First-principles data

1. B1 barium monoxide: HSE06 computed least direct gap 3.27 eV; vs measured: smallest direct gap 3.98 eV (NaCl type, single crystal, 2 K, direct gap at X point)